{"compound": "Mg2NiAu", "space_group": "#225", "system": "same cell size and shape as Mg2NiCu", "method": "SCAN+rVV10", "net magnetic moment [μB per atom]": 0.0}
{"compound": "Sc2ZrN2", "space_group": "#166", "method": "DFT (r2SCAN)", "remark": "doubtful", "Drude plasma energy (mean over directions) [eV]": 2.788, "Drude plasma energy (along c) [eV]": 1.911}
{"compound": "BeCu2GeSeS3", "space_group": "#8", "method": "r²SCAN+rVV10", "hole mass (harmonic mean over directions) [m_e]": 0.399, "energy of mixing from BeCu2GeS4 and BeCu2GeSe4 in the I-42m structure [meV/atom]": 4.395}
{"compound": "Ba2YK5S6", "space_group": "#12", "method": "DFT (r2SCAN)", "transverse speed of sound in a polycrystal [km/s]": 1.601, "elastic Debye temperature [K]": 164.2}